CaZn2Se3 (Cc) by r²SCAN+rVV10 → K_0 48 GPa
MoAlSi (P3_212) by DFT-r2SCAN (remark: −0.78 eV and −1.05 eV on other faces) → ΔE_H2O* (r2SCAN) -0.81 eV
LiMg2IO6 (R3) by DFT-HSE06 → calculated min. direct gap 5.11 eV
AcMgIn2 (Pnma) by DFT-r2SCAN → K_0 49 GPa
Mn2Fe(CN)6 (P-31m), interstitial O by DFT-r2SCAN → lattice volume expansion due to a single oxygen interstitial 12.3 Å^3, change in the cell's net magnetic moment due to a single oxygen interstitial 0.00 Bohr magnetons
Cu7Ag2 (I4/mmm) by DFT-r2SCAN → net magnetic moment μ 0.00 μB per atom
SrCu2Si2 (I4/mmm), (112) surface by DFT-r2SCAN → surface energy σ 1.04 J m-2
bismuth-I, (0001) surface by r²SCAN+rVV10 → surface energy σ 0.32 J m-2; vs experimental value: Bi (phase not stated): mean surface energy = 0.55 J/m² (523 K)